With RPBE, we obtain for CoRu (#221) (remark: without LO-TO splitting) a highest phonon wavenumber at q = 0 (without LO–TO splitting) of 194 cm⁻¹.